Crystal  Symmetry  Theory  Theoretical E_gap [eV]  experiment
OsSiS  Pmn2₁, #31  r2SCAN+rVV10  0.87  -
RuO2  I4/m  HSE06 hybrid DFT  1.02  RuO2 (phase not stated): band gap 0 eV (metallic, no gap)